formula	space group	system	theory	average volume per atom [Å³/atom]
tetragonal In₂CuAgTe₄	I4̄	at 4 GPa	DFT (PBEsol)	29.1